Calculated properties

Crystal, System, Functional, Remark, Net s spin on the atom (in its PAW sphere) [electrons], Net p spin on the atom (in its PAW sphere) [electrons]
amorphous InGaZnO4 (cooled at 3 K/ps), "O atom (neighbours Zn at 1.90 Å (which has 3 O), In at 2.19 Å (5 O), Zn at 2.22 Å (5 O), In at 2.25 Å (6 O); 3.28 Å from the defect) at an O vacancy (charge +1; the missing O was bonded to 2 In, 1 Ga and 1 Zn; nearest metals Zn at 1.8 Å, In at 2.0 Å, Ga at 2.1 Å, In at 3.1 Å and Ga at 3.6 Å)", r²SCAN, a learned potential made the glass; it may ionize in a larger cell; this form is never the stable one in HSE06, 0.004, 0.037